{"formula": "interstitial O near the interface of ZrO2/SiO2 on Si(001)", "case": "2.4 Å into the amorphous SiO2 from interface 3, the second interface of SiO2 with ZrO2, bonded to 2 Si at charge 0, bonded to 2 Si at charge -2", "xc": "TASK", "remark": "one site in one model; one charge is only metastable; the defect moves or rebonds away from this site; not converged with the cell's size; the same calculation in HSE06 missed its lab check", "transition level above valence band of Si (0/-1) [eV]": -1.11, "transition level above valence band of Si (0/-2) [eV]": -1.22, "transition level above valence band of Si (-1/-2) [eV]": -1.33}
{"formula": "interstitial H near the interface of Si2N2O on Si(001)", "case": "0.5 Å into the Si from interface 1, bonded to 1 Si at charge +1, bonded to 1 Si at charge -1", "xc": "r²SCAN", "remark": "one site in one model; a metastable level in HSE06; not converged with the cell's size; the same calculation in HSE06 missed its lab check", "transition level above valence band of Si (0/-1) [eV]": 0.27}
{"formula": "P replacing Si near the interface of HfO₂ on Si(001)", "case": "d = 0.4 Å into Si, interface 1: upper Si(001)/HfO₂", "xc": "HSE06", "remark": "one site in one model; one charge is only metastable; includes a wider rearrangement of the stack; this method missed its lab check", "transition level above valence band of Si (+1/0) [eV]": 1.80}
{"formula": "Si monovacancy near the interface between Al₂O₃ and Si(001)", "case": "8.6 Å into the Si from interface 2, the lower (001) face of Si against Al2O3, at a site bonded to 4 Si", "xc": "r²SCAN", "remark": "one site in one model; one charge is only metastable; a nearby site is lower; a lower state of another sort isn't counted; the same calculation in HSE06 missed its lab check", "transition level above valence band of Si (+2/+1) [eV]": -0.40}
{"formula": "N on Si's site near the interface of SiO2 on Si(001) (model 2)", "case": "0.8 Å from interface 1 on the amorphous SiO₂ side", "xc": "HISS", "remark": "one site in one model; one charge is only metastable; includes a wider rearrangement of the stack; its rebonding leaves an atom further out short of a bond; its depth differs with its charge; the same calculation in HSE06 missed its lab check", "transition level above valence band of Si (+1/0) [eV]": 2.04}
{"formula": "vacant O site near the interface of the Hf₀.₅Zr₀.₅O₂/SiO₂ stack on the (001) face of Si", "case": "1.1 Å into the amorphous Hf0.5Zr0.5O2 from interface 2, the first interface of SiO2 with Hf0.5Zr0.5O2, at a site bonded to 1 Hf + 2 Zr", "xc": "TASK", "remark": "one site in one model; a metastable level in HSE06; not converged with the cell's size; a lower structure may be missing; the same calculation in HSE06 missed its lab check", "transition level above valence band of Si (+2/+1) [eV]": 0.88}
{"formula": "Si monovacancy near the interface between Si₄O₅N₂ and Si(001)", "case": "z = 3.4 Å into Si, with z = 0 at interface 1", "xc": "HSE06", "remark": "one site in one model; one charge is only metastable; a nearby site is lower; a lower state of another sort isn't counted; this method missed its lab check", "transition level above valence band of Si (+2/+1) [eV]": -0.14}
{"formula": "Si monovacancy near the interface between Si₃N₄ and Si(001)", "case": "5.4 Å into the Si from interface 1, at a site bonded to 4 Si", "xc": "TASK", "remark": "one site in one model; one charge is only metastable; the same calculation in HSE06 missed its lab check", "transition level above valence band of Si (+2/+1) [eV]": -0.41, "transition level above valence band of Si (+1/0) [eV]": -0.37}
{"formula": "interstitial H near the Si(001)/HfSiO₄ interface", "case": "0.6 Å into the Si from interface 1, the upper (001) face of Si against HfSiO4, bonded to 1 O at charge +1, bonded to 2 Hf at charge -1", "xc": "HISS", "remark": "one site in one model; its depth differs with its charge; the same calculation in HSE06 missed its lab check", "transition level above valence band of Si (+1/-1) [eV]": 1.35}